At the GGA-PBEsol level, ordered Zn0.5Cd0.5Se2 in P2_1/c shows an average distance d_avg from Cd to the 6 nearest atoms of 2.788 Å and an average distance d_avg from Zn to the 6 nearest atoms of 2.626 Å.